Computed values

According to HSE06, a substitutional O impurity at the As site (O(As)) in GaAs (neutral, off-center O, 1 unpaired electron) has a distance r(O–Ga) to the 3 nearest Ga atoms adjacent to O or to its site before relaxation of 2.01 Å, a spring constant for stretching between oxygen and each of the 3 closest gallium atoms adjacent to it or to its initial position of 3.9 eV/Å², an interatomic distance between O and the 4th nearest of the gallium atoms neighboring it or its starting position of 3.03 Å and an O–Ga bond-stretching force constant (4th closest Ga atom among the neighbours of O and of its original site) of 0.3 eV/Å².